First-principles data

trigonal SeP2O6F2 (P-3) | DD-r2SCANH | calculated smallest direct gap 6.848 eV
Ge7C (Amm2), +0.8% biaxial strain in the (001) plane | DFT (r2SCAN) (remark: without LO-TO splitting) | top optical phonon 527 cm⁻¹